First-principles data

formula	symmetry	system	theory	work function φ [eV]
Sc4GeS3	I4/mmm	(100) surface	r²SCAN	3.22